Calculated properties

reaction between surface-bound ZnF and H that leaves Zn and HF adsorbed on the (111) plane of rhodium
functional: rev-vdW-DF2
remark: this method missed its lab check; the saddle is only one stage's, and another may be higher; DFT didn't follow the whole path
E$_{act}$ vs. separately adsorbed reactants: 0.90 eV

reaction TiCp2* + H* → Ti(Cp)* + CpH* on Al-terminated Al3Ti(110)
functional: optB88-vdW//rev-vdW-DF2
remark: the same calculation in rev-vdW-DF2 missed its lab check; a bond is so stretched that an adsorbate may be little more than its pieces; a lower path, on which other bonds change too, may exist; the barrier may be far too high, as the path may not begin at the reactant's lowest pose; the path may not begin at the reactant's pose; DFT didn't follow the whole path
E$_{act}$ vs. separately adsorbed reactants: 0.75 eV

surface reaction Mo(NH$_{2}$)F$_{2}$(ads) + H(ads) → Mo(NH$_{2}$)F(ads) + HF(ads) on Mo/N-terminated β-Mo$_{2}$N(001)
functional: optB88-vdW//rev-vdW-DF2
remark: the same calculation in rev-vdW-DF2 missed its lab check
E$_{act}$ vs. separately adsorbed reactants: 1.62 eV

adsorbed Si$_{3}$H$_{8}$ + adsorbed Br → adsorbed SiH$_{3}$SiH$_{2}$SiH$_{2}$ + adsorbed HBr on Si-terminated NbSi$_{2}$(10$\bar{1}$2)
functional: RPBE//rev-vdW-DF2
remark: only an estimate, as no saddle converged
E$_{act}$ vs. separately adsorbed reactants: 1.50 eV

HCl* + O* → OH* + Cl* step on the Si-terminated (112) facet of tetragonal MoSi$_{2}$
functional: rev-vdW-DF2
remark: this method missed its lab check; the surface itself rearranges; the top lies below the separated reactants or products
E$_{act}$ vs. separately adsorbed reactants: -0.05 eV

the reaction BH3* + Cl* → BH2* + HCl* on Ir(111)
functional: rev-vdW-DF2
remark: this method missed its lab check; only an estimate, as no saddle converged; the top lies below the separated reactants or products
E$_{act}$ vs. separately adsorbed reactants: 1.14 eV

C$_{2}$H$_{5}$* + O* → C$_{2}$H$_{4}$* + OH* on Mo(110)
functional: RPBE//rev-vdW-DF2
E$_{act}$ vs. separately adsorbed reactants: 1.32 eV

reaction dmap* + H2O* → Hdmap* + OH* on Ni(111), Hdmap: 1-dimethylamino-2-propanol, dmap: 1-dimethylamino-2-propoxide
functional: RPBE//rev-vdW-DF2
E$_{act}$ vs. separately adsorbed reactants: 0.47 eV

the reaction NH3* + O* → NH2* + OH* on Al/Ni-terminated NiAl(110)
functional: r²SCAN+rVV10//rev-vdW-DF2
remark: the same calculation in rev-vdW-DF2 missed its lab check
E$_{act}$ vs. separately adsorbed reactants: 0.84 eV

reaction Ru(dmpd)2* + H* → Ru(dmpd)* + Hdmpd* on Ru(0001), Hdmpd: 2,4-dimethyl-1,3-pentadiene, dmpd: 2,4-dimethylpentadienyl
functional: r²SCAN+rVV10//rev-vdW-DF2
remark: the same calculation in rev-vdW-DF2 missed its lab check; the saddle is only one stage's, and another may be higher; DFT didn't follow the whole path
E$_{act}$ vs. separately adsorbed reactants: 0.94 eV

*Al(C$_{2}$H$_{5}$)$_{2}$ + *Ta(CH$_{3}$)$_{3}$Cl$_{2}$ → *Al(C$_{2}$H$_{5}$)$_{2}$Cl + *Ta(CH$_{3}$)$_{3}$Cl on Al-terminated Al$_{3}$Ta(110)
functional: rev-vdW-DF2
remark: this method missed its lab check; an adsorbed state has a lower form, perhaps behind a barrier; a lower minimum lies just before the saddle; the top lies below the separated reactants or products
E$_{act}$ vs. separately adsorbed reactants: -0.78 eV

adsorbed NH$_{2}$ + adsorbed O → adsorbed NH + adsorbed OH on Si-terminated CoSi$_{2}$(111)
functional: r²SCAN+rVV10//rev-vdW-DF2
remark: the same calculation in rev-vdW-DF2 missed its lab check; a lower minimum lies just before the saddle; the top lies below the separated reactants or products
E$_{act}$ vs. separately adsorbed reactants: 0.47 eV

the reaction Si3H8* + Br* → SiH3SiH2SiH2* + HBr* on Si-terminated tetragonal WSi2(112)
functional: r²SCAN+rVV10//rev-vdW-DF2
remark: the same calculation in rev-vdW-DF2 missed its lab check
E$_{act}$ vs. separately adsorbed reactants: 1.36 eV

the reaction CoCl2* + BH2* → CoCl* + BH2Cl* on Co(0001)
functional: r²SCAN+rVV10//rev-vdW-DF2
remark: the same calculation in rev-vdW-DF2 missed its lab check; the saddle is only one stage's, and another may be higher; DFT didn't follow the whole path
E$_{act}$ vs. separately adsorbed reactants: 0.34 eV

TiNF$_{2}$* + H* -> TiNF* + HF* on N/Ti-terminated TiN (100)
functional: rev-vdW-DF2
remark: this method missed its lab check; freeing the products takes more than this barrier; a reactant or product has no intact minimum
E$_{act}$ vs. separately adsorbed reactants: 2.17 eV

NH$_{3}$* + O* → NH$_{2}$* + OH* on Cu(111)
functional: rev-vdW-DF2
remark: this method missed its lab check; a lower minimum lies just before the saddle
E$_{act}$ vs. separately adsorbed reactants: 0.52 eV

the reaction Hf(N(CH3)2)2(NH)* + H* → Hf(N(CH3)2)(NH)* + HN(CH3)2* on Hf/N-terminated HfN(100)
functional: rev-vdW-DF2
remark: this method missed its lab check; the program warned about an electronic state; the saddle is only one stage's, and another may be higher; DFT didn't follow the whole path
E$_{act}$ vs. separately adsorbed reactants: 2.43 eV

elementary step AlH(CH3)2Cl* + RhCl2* → AlH(CH3)Cl* + Rh(CH3)Cl2* on Al/Rh-terminated RhAl(110)
functional: optB88-vdW//rev-vdW-DF2
remark: the same calculation in rev-vdW-DF2 missed its lab check; a bond is so stretched that an adsorbate may be little more than its pieces; the barrier may be far too high, as the path may not begin at the reactant's lowest pose
E$_{act}$ vs. separately adsorbed reactants: 1.08 eV

adsorbed MoO(OH) + adsorbed H → adsorbed MoO + adsorbed H$_{2}$O on Si-terminated Mo$_{3}$Si(110)
functional: optB88-vdW//rev-vdW-DF2
remark: the same calculation in rev-vdW-DF2 missed its lab check; the saddle is only one stage's, and another may be higher; DFT didn't follow the whole path
E$_{act}$ vs. separately adsorbed reactants: 1.10 eV

reaction Sc(Me-amd)2* + H* → Sc(Me-amd)* + HMe-amd* on Al/Sc-terminated Al3Sc(111), HMe-amd: N,N'-dimethylacetamidine, Me-amd: N,N'-dimethylacetamidinate
functional: rev-vdW-DF2
remark: this method missed its lab check
E$_{act}$ vs. separately adsorbed reactants: 2.10 eV

adsorbed Si$_{2}$H$_{6}$ + adsorbed F → adsorbed SiH$_{3}$SiH$_{2}$ + adsorbed HF on Si-terminated TaSi$_{2}$(10$\bar{1}$2)
functional: RPBE//rev-vdW-DF2
remark: an adsorbate has partly split; a lower path, on which other bonds change too, may exist; a much lower path may exist
E$_{act}$ vs. separately adsorbed reactants: 2.23 eV

the reaction Ti(N(CH3)2)2* + H* → Ti(N(CH3)2)* + HN(CH3)2* on Si-terminated C49-TiSi2(021) (axes a < c < b)
functional: optB88-vdW//rev-vdW-DF2
remark: the same calculation in rev-vdW-DF2 missed its lab check; the saddle is only one stage's, and another may be higher; DFT didn't follow the whole path
E$_{act}$ vs. separately adsorbed reactants: 1.50 eV

conversion of adsorbed Al(C$_{2}$H$_{5}$)$_{3}$ and adsorbed CuI into adsorbed Al(C$_{2}$H$_{5}$)$_{3}$I and adsorbed Cu on Al-terminated θ-CuAl$_{2}$(001)
functional: RPBE//rev-vdW-DF2
remark: the surface itself rearranges; further bonds break past the saddle
E$_{act}$ vs. separately adsorbed reactants: 0.69 eV

the reaction H2O* + O* → 2 OH* on Ni-terminated δ-Ni2Si(100) (axes b < a < c)
functional: optB88-vdW//rev-vdW-DF2
remark: the same calculation in rev-vdW-DF2 missed its lab check
E$_{act}$ vs. separately adsorbed reactants: 0.32 eV